First-principles data

## ordered Cs<sub>1.5</sub>Rb<sub>0.5</sub>LiSb (Pm, monoclinic)
DFT-r2SCAN results
median optical excitation energy: 3.151 eV
alloy formation enthalpy from the Cmcm parent compounds Cs<sub>2</sub>LiSb and Rb<sub>2</sub>LiSb: 2.58 meV/atom

## Ba2TiMoO6 (Fm-3m), neutral Mo vacancy (VMo), supercell size: 40 atoms
DFT-r2SCAN results
remark: doubtful
density of states within about 0.4 eV of the Fermi energy: 0.123 states/eV per atom